DFT results

formula	space group	case	functional	core-electron binding energy (CEBE) measured from the VB top [eV]
Mo2O8Zr	No. 12	O 1s	HSE06	526.56